DFT results

HSE06 predicts that V_O–N complex near the a-Al2O3/a-SiO2 interface (within non-crystalline Al2O3, 0.6 Å from interface no. 1) (remark: one site in one model; one charge is only metastable; the glass itself may hold the carrier; an unsure charge correction; this method missed its lab check) has a transition level above valence band of amorphous Al2O3 (+3/+2) of -0.66 eV.

HSE06 gives a Ga dangling bond backed by two As atoms and one O atom near the Al2O3 interface with the cation-terminated (001) face of In0.5Ga0.5As (0.4 Å into In0.5Ga0.5As from interface 1 (cation-terminated top (001) face of In0.5Ga0.5As, in contact with Al2O3)) (remark: one site in one model; one charge is only metastable; this method failed its lab check on Si and SiC) a transition level above valence band of amorphous Al2O3 (0/-1) of 3.31 eV and a transition level below conduction band of amorphous Al2O3 (0/-1) of 2.13 eV.

HSE06 predicts that O vacancy in the vicinity of the a-In3GaZn2O8/a-Al2O3 interface (a-Al2O3 side, 0.4 Å from interface 1, site with 3 Al nearest neighbors) (remark: one site in one model; one charge is only metastable; not converged with the cell's size; a lower structure may be missing; this method missed its lab check) has a transition level above valence band of amorphous Al2O3 (+2/0) of 3.78 eV and a transition level below conduction band of amorphous Al2O3 (+2/0) of 1.66 eV.

HSE06 predicts that an O vacancy near the interface of amorphous Al2O3 on amorphous InGa3Zn2O8 (3.0 Å into the amorphous Al2O3 from interface 1, at a site bonded to 3 Al) (remark: one site in one model; one charge is only metastable; a nearby site is lower; a lower state of another sort isn't counted; a lower structure may be missing; this method missed its lab check) has a transition level above valence band of amorphous Al2O3 (+2/0) of 2.58 eV and a transition level below conduction band of amorphous Al2O3 (+2/0) of 2.86 eV.

HSE06 gives vacant N site near the boundary between Al2O3 and Al0.25Ga0.75N(0001) (Al2O3 on Ga-face Al0.25Ga0.75N(0001), interface 1, 1.5 Å deep in the Al0.25Ga0.75N, 1 Al + 3 Ga neighbours) (remark: one site in one model; one charge is only metastable; this method missed its lab check) a transition level above valence band of amorphous Al2O3 (-2/-3) of 4.52 eV and a transition level below conduction band of amorphous Al2O3 (-2/-3) of 0.92 eV.

HSE06 predicts that an O vacancy near the interface of amorphous Al2O3 on amorphous InGaZnO4 (5.1 Å into the amorphous Al2O3 from interface 2, at a site bonded to 3 Al) (remark: one site in one model; one charge is only metastable; includes a wider rearrangement of the stack; not converged with the cell's size; a lower structure may be missing; this method missed its lab check) has a transition level above valence band of amorphous Al2O3 (+2/0) of 3.68 eV and a transition level below conduction band of amorphous Al2O3 (+2/0) of 1.76 eV.

HSE06 predicts that a Si dangling bond (backed by three Si) near the interface of Al2O3 on Si(001) (0.6 Å into the Si from interface 2, the lower (001) face of Si against Al2O3) (remark: one site in one model; this method failed its lab check) has a transition level above valence band of amorphous Al2O3 (0/-1) of 4.19 eV and a transition level below conduction band of amorphous Al2O3 (0/-1) of 1.25 eV.

HSE06 gives interstitial H near the interface of amorphous ZrO2 on amorphous Al2O3 (2.2 Å into the amorphous Al2O3 from interface 1, bonded to 1 O at charge +1, bonded to 1 Al at charge -1) (remark: one site in one model; a metastable level; the H stays a proton, with its electrons on the stack's own atoms; this method missed its lab check) a transition level above valence band of amorphous Al2O3 (0/-1) of 3.33 eV and a transition level below conduction band of amorphous Al2O3 (0/-1) of 2.10 eV.